LDA+U, by the generalised Bloch theorem run on Cd2Mg13Ni3O21Zn3 (Cm, #8) finished: spin-spiral energy gain over the lowest collinear state from the generalized Bloch theorem = 1.1 meV per magnetic atom, spin-spiral period from the generalized Bloch theorem = 12 Å
r²SCAN+U run on Lu2NiO4 (Cmc2_1, #36) (remark: the magnetic order is undecided) finished: maximum on-site magnetic moment = 1.69 Bohr magnetons, magnetisation μ_0M = 0.29 T, lowest energy among non-FM spin configurations, referenced to FM = 0.0 meV per magnetic atom
r2SCAN run on Ba3La2O15V5 (P4/mmm, #123) finished: average volume per atom = 12.1 A^3/atom
r2SCAN run on Y3Al5O12 (yttrium aluminum garnet) (Pm, #6) finished: density = 4.94 g/cc, decomposition energy ΔE_d (compound minus competing phases) = 108 meV per atom, energy of cohesion = 6.69 eV atom⁻¹ [experiment: Y3Al5O12 (garnet, Ia-3d): density 4.5 g/cm³]
PBEsol+DMFT at 600 K with a fixed double counting run on BMnTc2 (Cmcm, #63), double counting: fixed, kelvin: 600 finished: magnetic-ion PDOS normalized to the total DOS at the poorer DMFT gap edge (0 when the gap is absent or determined by a wide band) = 0.00 %
r2SCAN run on CuFe2S2Se2Tl (I-4m2, #119) finished: decomposition energy ΔE_d (compound minus competing phases) = 32 meV per atom
r²SCAN+rVV10 run on AsCs3F7 (P4/mbm, #127), (100) surface finished: E_surf = 0.08 J m-2
r²SCAN+rVV10 run on Co5P2Si (Pbam, #55) finished: magnetic moment = 0.40 μB/atom
r²SCAN+rVV10 run on CuO7W2 (C2/c, #15) finished: density = 7.92 g/cc, energy of cohesion = 6.10 eV atom⁻¹
r²SCAN+rVV10 run on Ga3S6Ti (P-31m, #162) finished: shear modulus = 25 GPa, modulus of elasticity = 62 GPa
r²SCANh run on HgNi3O4 (P-3m1, #164) finished: maximum on-site magnetic moment = 1.66 Bohr magnetons, magnetisation μ_0M = 0.00 T, lowest energy among non-FM spin configurations, referenced to FM = -75 meV per magnetic atom
HSE06 run on ClI2OTa (C2/m, #12) finished: computed smallest valence-to-conduction band separation at the same k-point = 2.22 eV